Calculated properties

CsSc5S8 (space group C2/m) was studied in r2SCAN+SOC, where its valence-band spin splitting equals 0.00 meV, its k-linear spin-splitting coefficient of the valence band equals 0.00 eV Å, its spin splitting of the conduction band equals 0.00 meV and its spin-splitting strength α in the conduction band equals 0.00 eV Å.

SrCuInTe3 (space group P21/m) was studied in r2SCAN+SOC, where its valence-band spin splitting equals 0.00 meV, its k-linear spin-splitting coefficient of the valence band equals 0.00 eV Å, its spin splitting of the conduction band equals 0.00 meV and its spin-splitting strength α in the conduction band equals 0.00 eV Å.

Within r2SCAN+SOC, CaMgSnO4 (space group Imma) is found to have a valence-band spin splitting of 0.00 meV, a k-linear spin-splitting coefficient of the valence band of 0.00 eV Å, a spin splitting of the conduction band of 0.00 meV and a spin-splitting strength α in the conduction band of 0.00 eV Å.

C8H16N4O5 (space group P21) was studied in r2SCAN+SOC, where its valence-band spin splitting equals 0.00 meV and its spin splitting of the conduction band equals 0.00 meV.

La3AuSnSe7 (space group P63) was studied in r2SCAN+SOC, where its valence-band spin splitting equals 94 meV, its k-linear spin-splitting coefficient of the valence band equals 0.31 eV Å and its spin splitting of the conduction band equals 5 meV.

Within r2SCAN+SOC, KSb2Se4 (space group P-1) is found to have a valence-band spin splitting of 0.00 meV, a k-linear spin-splitting coefficient of the valence band of 0.00 eV Å, a spin splitting of the conduction band of 0.00 meV and a spin-splitting strength α in the conduction band of 0.00 eV Å.

La2TeF4 (space group R-3m) was studied in r2SCAN+SOC, where its valence-band spin splitting equals 0.00 meV, its k-linear spin-splitting coefficient of the valence band equals 0.00 eV Å, its spin splitting of the conduction band equals 0.00 meV and its spin-splitting strength α in the conduction band equals 0.00 eV Å.

BaSnS3 (space group Cmcm) was studied in r2SCAN+SOC, where its valence-band spin splitting equals 0.00 meV, its k-linear spin-splitting coefficient of the valence band equals 0.00 eV Å, its spin splitting of the conduction band equals 0.00 meV and its spin-splitting strength α in the conduction band equals 0.00 eV Å.